Calculated properties

## In4NSbPAs in Cm, monoclinic
r²SCAN results
average nearest-neighbor distance around P (CN = 4): 2.562 Å
average nearest-neighbor distance around Sb (CN = 4): 2.802 Å

## Bi3Zn4Ba2P in C222, orthorhombic
r²SCAN results
average nearest-neighbor distance around P (CN = 4): 2.622 Å